DFT results

r2SCAN meta-GGA predicts that Gd₂PdSe₄ in I-42d, no. 122 has a largest local moment of 6.98 Bohr magnetons, a magnetization of 0.00 T and an energy change from FM to the most stable non-FM ordering of -2 meV per magnetic atom.